monoclinic Zn4Hg4SeSTe6 [Cm] by LDA (remark: doubtful: it includes the strain energy of another functional's geometry) => mixing energy relative to Zn2Hg2STe3 and Zn2Hg2SeTe3 in the R3m structure -0.568 meV atom⁻¹